Computed values

## amorphous HfO2/amorphous In3GaZn2O8 heterostructure, added N atom (bonded to 2 O at 1.23 to 1.26 Å with an angle of 115°; 1.5 Å into the amorphous In3GaZn2O8 from the interface) at N on O's site with added H (charge +6; 1.2 Å into the amorphous In3GaZn2O8 from the interface) in a stack
hybrid DFT (HSE06) results
remark: one small model of the interface; includes a wider rearrangement of the stack; atoms move off their sites
intrinsic-atomic-orbital (IAO) charge of N (ground state): 0.31 e

## reaction (Cp)* → cyclo[CCHCHCHCH]* + H* on Si-terminated PtSi(011) (axes b < a < c) precovered with 15.8 Si per nm², A = 1.58 nm²
harmonic transition-state theory on optB88-vdW//rev-vdW-DF2 results
remark: the same calculation in rev-vdW-DF2 missed its lab check on clean surfaces' barriers; the surface itself rearranges; the layer rearranges into a lower form than its reference; an adsorbed state may be short-lived; the search may have missed a lower arrangement of the layer
log10 of the backward rate constant in s⁻¹ (300 °C, per site at unit coverages): -1.4

## isolated tungsten adatom on the (110) surface of copper subjected to 1.5% tensile biaxial strain
transition-state theory on PBEsol with r2SCAN+rVV10's prefactor results
remark: not checked against measurements; the adatom is metastable, as it's lower once it enters or rearranges the surface; functionals disagree on its spin
rate per path of hopping in the second easiest direction (25 °C): 2.3e-24 s⁻¹
rate per path of hopping in the second easiest direction (100 °C): 4.1e-17 s⁻¹
rate per path of hopping in the second easiest direction (250 °C): 7.7e-09 s⁻¹
rate per path of hopping in the second easiest direction (400 °C): 0.00029 s⁻¹

## polar orthorhombic (Pca21) HfO2 with Sc on 12.5% of the cation sites and Mo on 6.25% of the cation sites, stress-free, one quasi-random Hf26Sc4Mo2O64 cell
DFT (r2SCAN) results
remark: not checked against measurements
lattice constant a: 5.259 Å
lattice constant b: 5.019 Å
lattice constant c: 5.051 Å

## reaction Ru(dmpd)2(g) + 7/3 H2O(g) → Ru(s) + 11/6 Hdmpd(g) + 7/6 CO2(g) + 7/3 H2(g), Hdmpd: 2,4-dimethyl-1,3-pentadiene, dmpd: 2,4-dimethylpentadienyl
CCSD(T) with measured sublimation enthalpies results
reaction enthalpy at 298 K: 0.18 eV

## ZnO, Li–Li complex (Li_Zn–Li_Zn), charge -1, spin 1/2, about C1 symmetry, nucleus: Li with 3 O at 1.88 to 1.90 Å, part of the defect, 2.49 Å from the atom with the most spin
hybrid DFT (HSE06) results
isotropic ⁷Li hyperfine coupling a: -2.89 MHz
axial ⁷Li hyperfine coupling b (A∥ = a + 2b): 2.21 MHz
quadrupole coupling eQVzz/h of ⁷Li: -0.39 MHz
field-gradient asymmetry η: 0.12
net spin on the atom (in its Voronoi cell): 0.008 electrons

## bare Pt(111), ordered monolayer of the amine C8H19N (R-NH2 → RNH2*, R = octyl), 5 molecules per nm², 1 per cell
r2SCAN+rVV10 on rev-vdW-DF2 geometries results
remark: not checked against measurements
reaction energy per molecule (from the uncoated surface and the gas, negative if favourable): -1.66 eV
work function of the uncoated surface: 5.84 eV

## bare AlN(10-10), surface Al atom (bonded to 3 N, and to N of the adsorbate; 0.1 Å above the adsorbate-free surface's top heavy atom; one of 3 alike) beside reacted W(NtBu)2(NMe2)2 (split into C10H24N3W (on Al and N) and C2H6N (on Al)), coverage 0.59 per nm²
r2SCAN+rVV10 results
remark: other products may be lower
shortest bond length Al-N: 1.79 Å
longest bond length Al-N: 1.93 Å
bond length Al-N (to the adsorbate): 2.00 Å

## 4H-SiC, Be–F complex (Be_Si–F_i), 4H polytype, charge 0, spin 1/2, on the hexagonal site of Si, about Cs symmetry, nucleus: Si with 4 C at 1.84 to 1.89 Å, 1.84 Å from the atom with the most spin
PBEsol on HSE06 geometries results
remark: the isotropic part lacks core polarization
isotropic ²⁹Si hyperfine coupling a: 18.9 MHz
axial ²⁹Si hyperfine coupling b (A∥ = a + 2b): 0.42 MHz

## H-covered Ge(001)-2×1, reaction Ga(CH3)3(g) + H* → Ga(CH3)2* + CH4(g) (exchange with a surface group; the two bonds swap partners) at a surface Ge atom, surface supercell of 2.56 nm²
r2SCAN+rVV10 results
zero-point correction to the activation barrier (from the adsorbed state): 0.00 eV
zero-point correction to the transition-state energy (relative to the separated reactants): 0.02 eV
zero-point correction to the adsorption energy before reaction: 0.02 eV
zero-point correction to the reaction energy (from the separated reactants to the separated products): 0.08 eV

## the aqueous oxidation of the Ga-Sb bond of GaCl2(H2O)-SbH2 (a cluster model of GaSb) by Br2, 3 further explicit waters, etchant at 1 mol/L, multistep oxidation
LC-ωPBE-D3(BJ)/SMD//B3LYP-D4 results
remark: this method missed its lab check; the change with temperature is unreliable; a deeper minimum may come first, from which it would be higher; rough, as its top isn't a saddle; the metal has fewer neighbors than in many solids, so may react far more easily than its film; the metal may hold too few waters; ωB97M-V's barriers on metals are below measured ones
log10 of the Eyring rate per bond in s⁻¹ (80 °C, 1 mol/L of etchant): 10.4

## hydroxyl-covered (0001) face of alpha-Al2O3 with 15.3 bridged OH groups/nm², band of the bend of OH bonded to two Al (mixed with the bend of OH bonded to two Al and Hf; the highest in wavenumber of 3 such; one mode per cell) at the reacting site before the step O-H* + (O)2HfCl2* → (O)3HfCl* + HCl (earlier: HfCl4 binds at O-H and loses Cl as HCl, then the grafted group loses Cl as HCl to another O-H), simulation cell of 1.4 nm²
DFT (PBEsol) results
remark: not checked against measurements; rough, from few k-points
infrared intensity (per cell, summed over both in-plane directions): 22 km/mol

## low quartz (SiO2), C–Na complex (C_O–Na_i), charge 0, spin 1/2, about C1 symmetry, nucleus: Si with 3 O at 1.61 to 1.62 Å and 1 C at 1.82 Å, 1.82 Å from the atom with the most spin
hybrid DFT (HSE06) results
remark: the isotropic part lacks core polarization
isotropic ²⁹Si hyperfine coupling a: 45.1 MHz
axial ²⁹Si hyperfine coupling b (A∥ = a + 2b): -1.24 MHz

## Ta4N5 in I4/m, dissolved Zn, rich limits set by the pure elements or spontaneous vacancies, ignoring other compounds
RPBE on r2SCAN geometries results
remark: not checked against measurements
equilibrium activation energy of diffusion as an interstitial, from its most stable site (Ta-rich): 5.28 eV
equilibrium activation energy of diffusion as an interstitial, from its most stable site (N-rich): 6.32 eV

## InP, Mg–P complex (Mg_In–P_In), charge 0, spin 1/2, about C1 symmetry, nucleus: P with 1 P at 2.27 Å and 3 In at 2.61 to 2.68 Å, 4.0 Å from the atom with the most spin
DD-PBE0 on HSE06 geometries results
remark: the isotropic part lacks core polarization
isotropic ³¹P hyperfine coupling a: 92.5 MHz
axial ³¹P hyperfine coupling b (A∥ = a + 2b): 17.4 MHz

## a-InGaZnO (In:Ga:Zn = 5:1:6), O atom (of a hydroxyl; neighbours In at 2.18 Å (which has 5 O), In at 2.22 Å (6 O), In at 2.55 Å (6 O); H at 0.971 Å; 0.97 Å from the defect) at interstitial H (charge +1; as a hydroxyl; nearest metals In at 2.6 Å, In at 2.7 Å, In at 2.7 Å, Zn at 2.9 Å and Ga at 2.9 Å)
DFT (r2SCAN) results
remark: not checked against measurements; a learned potential made the glass; includes a lasting rearrangement of the glass; without the cell's charged background, about 0.2 eV higher per unit of positive charge; with the core hole its sign may differ
initial-state O 1s binding-energy shift (relative to its element's mean in the defect-free film): 1.11 eV
initial-state O 1s binding-energy shift (relative to the same atom without the defect): 1.71 eV

## Cu substituting for Si at the (101) twin boundary in MnP-type NiSi, 0.99 solute atoms per nm²
DFT (r2SCAN) results
remark: not checked against measurements; a lower structure may exist
segregation energy from the same sort of site in bulk NiSi (negative if bound) (most stable site): -0.11 eV

## MgO in Fm-3m, Sc on Mg's site next to Ti on Mg's site, charge +1, spin 1, about C2v symmetry, nucleus: O with 1 Sc at 2.10 Å and 5 Mg at 2.13 to 2.14 Å, 3.6 Å from the atom with the most spin, mean of 2 alike
hybrid DFT (HSE06) results
principal ¹⁷O hyperfine value (smallest in size): 0.37 MHz
principal ¹⁷O hyperfine value (middle in size): 0.40 MHz
principal ¹⁷O hyperfine value (largest in size): -0.55 MHz
core-polarization part of the isotropic ¹⁷O hyperfine coupling: -0.04 MHz

## amorphous Ga-Zn-O with Ga:Zn = 1:2, Ga atom (neighbours O at 1.83, 1.83, 1.84 and 1.92 Å; nearest metal Zn at 3.05 Å), no defects, quench #3
DFT (r2SCAN) results
remark: not checked against measurements; a learned potential made the glass
initial-state Ga 1s binding-energy shift (relative to its element's mean in the defect-free film): -0.32 eV

## BN in No. 216, Zr–vacancy complex (Zr_B–V_B), in the lowest-energy configuration along its migration path
DFT (r2SCAN) results
remark: not checked against measurements
lowest principal value of the elastic dipole (positive if it expands the crystal) (charge -2, Fermi level at the valence band top): 15.6 eV
middle principal value of the elastic dipole (positive if it expands the crystal) (charge -2, Fermi level at the valence band top): 47.5 eV
highest principal value of the elastic dipole (positive if it expands the crystal) (charge -2, Fermi level at the valence band top): 60.0 eV

## process H2O + W(O)2(OH)(NHW(O)2(OH)) → W(O)2(OH)(NH2) + W(O)2(OH)2 in the aqueous phase, 1 molar in pure water, molecules treated as undissociated, explicit solvent omitted
ωB97M-V/SMD//B3LYP-D4 results
remark: checked against only a few measurements
Gibbs energy of reaction at 25 °C: -50.4 kJ/mol
electronic energy of reaction: -41.8 kJ/mol

## GaAs (F-43m) with Ti on 3.12% of the Ga sites (6.9×10²⁰ cm⁻³), periodic array of neutral dopants, at the undoped r2SCAN lattice, site symmetry -42m, no spin-orbit coupling
DFT (r2SCAN) results
remark: not checked against measurements; another form is close in energy, and other methods may prefer it
energy of the conduction valley at L relative to the band edge (undoped host): 0.409 eV
change on doping in the energy of the conduction valley at L relative to the band edge: -0.024 eV

## a shorted capacitor of polar (Pca21) HfO2 (001) between Si-ended MoSi2(001) electrodes, 8 cation planes thick, tetragonal MoSi2 strained to fit the film, abrupt single-domain model, polarization counted from cubic fluorite, polarized from bottom to top, with one O moved from the film's outermost layer into the electrode at the top interface, one per 52 Å², neutral cell, planes counted from the interface that the polarization points away from
r2SCAN+rVV10 results
remark: not checked against measurements
mean cation Bader charge in cation plane 1: 2.53 e
mean cation Bader charge in cation plane 2: 2.66 e
mean cation Bader charge in cation plane 3: 2.66 e
mean cation Bader charge in cation plane 4: 2.66 e
mean cation Bader charge in cation plane 5: 2.66 e
mean cation Bader charge in cation plane 6: 2.66 e

## a-InGaZnO (In:Ga:Zn = 1:3:2), O atom (bonded to 2 In and 1 Ga; 3.25 Å from the defect) at an O vacancy (charge +2; the missing O was bonded to 1 In, 2 Ga and 1 Zn; nearest metals In at 2.1 Å, Zn at 2.3 Å, Ga at 2.4 Å, Ga at 2.4 Å and In at 2.8 Å)
DFT (r2SCAN) results
remark: such values missed their lab check; a learned potential made the glass
quadrupole coupling C_Q of ¹⁷O: 4.29 MHz
field-gradient asymmetry η: 0.37

## gaseous GeMe3(NHMe), name: trimethyl(methylamino)germane
binary-encounter-Bethe (BEB) theory on G0W0 levels//ωB97X-D3(BJ) results
remark: not checked against measurements
total electron-impact ionization cross section at 10 eV: 0.214 Å²
total electron-impact ionization cross section at 12 eV: 0.888 Å²
total electron-impact ionization cross section at 15 eV: 2.74 Å²
total electron-impact ionization cross section at 20 eV: 7.28 Å²
total electron-impact ionization cross section at 30 eV: 13.6 Å²
total electron-impact ionization cross section at 50 eV: 18.4 Å²

## V_O with added N near the a-HfO2/a-In2O3 interface, a-HfO2 side of interface 1, d = 2.0 Å
hybrid DFT (HSE06) results
remark: one site in one model; a lower state of another sort isn't counted; a lower structure may be missing; the passivant doesn't stay bonded at the defect; includes a wider rearrangement of the stack; not checked against measurements
binding energy (positive if bound) relative to a free N atom (Fermi level at the VBM of amorphous In2O3): 7.93 eV
binding energy (positive if bound) relative to a free N atom (Fermi level at mid-gap of amorphous In2O3): 4.87 eV

## nickel interstitial in amorphous GeO2, charge state +2, averaged over cells
PBEsol on r2SCAN geometries results
remark: not checked against measurements; a learned potential made the glass
barrier to migrate 10 Å from its lowest site: 1.33 eV

## an O vacancy near the interface of Hf0.5Zr0.5O2/SiO2 on Si(001), 0.1 Å into the amorphous Hf0.5Zr0.5O2 from interface 2, the first interface of SiO2 with Hf0.5Zr0.5O2
DFT (r2SCAN) results
remark: one site in one model; shallow levels aren't counted; the defect moves or rebonds away from this site; includes a wider rearrangement of the stack; a lower state of another sort isn't counted; a lower structure may be missing
stable charge with the Fermi level at the VBM of Si: 2 e
stable charge with the Fermi level at the CBM of Si: 0.00 e

## beta-Ga2O3 in C2/m, F on O's site next to Fe on Ga's site, charge +1, spin 5/2, on the O site with 3 Ga at a mean 1.91 Å and the Ga site with 6 O at a mean 2.00 Å, about C1 symmetry, nucleus: Fe with 5 O at 1.93 to 2.10 Å and 1 F at 2.19 Å, part of the defect and with the most spin
r2SCAN on HSE06 geometries results
net spin on the atom (in its Voronoi cell): 4.196 electrons

## monoclinic ZrO2 in P21/c, Al on Zr's site next to interstitial H, charge +1, spin 1/2, about C1 symmetry, nucleus: Zr with 7 O at 2.02 to 2.33 Å, 2.14 Å from the atom with the most spin
r2SCAN on HSE06 geometries results
remark: a lower, rearranged state exists; the isotropic part is numerically unsure by about 3 MHz; the isotropic part lacks core polarization; in a test radical the isotropic part was over 25% off the all-electron value
isotropic ⁹¹Zr hyperfine coupling a: 11.7 MHz

## Cl diffusion along the coincidence interface of Mo(110) with Si-terminated 3C-SiC(111), domain-matched at 6:5 surface unit cells, 19.5° twist, SiC carrying strains of 2.3% and 0.2%
DFT (PBEsol) results
remark: the same calculation in r2SCAN missed its lab check; an idealized interface; may depend on the cell's width
activation energy in the easiest direction minus the bulk's: -0.92 eV
activation energy in the easiest direction minus the bulk's, plus the segregation energy: -3.03 eV

## (10-14) surface of CoCl2, ligand transfer Cl* + Al(CH3)3 → CH3* + AlCl(CH3)2, which hands CH3 to a top Co atom (originally bonded to 5 Cl), cell area 1.49 nm²
transition-state theory on HSE06-D3(BJ)//r2SCAN+rVV10 results
remark: r2SCAN+rVV10 missed its lab check on barriers; a higher saddle may lie on the way; a lower path may exist; the products lie above the transition state
log10 of the rate constant of crossing the barrier in s⁻¹ (from the adsorbed state, 150 °C): 2.3
log10 of the rate constant of crossing the barrier in s⁻¹ (from the adsorbed state, 250 °C): 4.5
log10 of the rate constant of crossing the barrier in s⁻¹ (from the adsorbed state, 350 °C): 5.9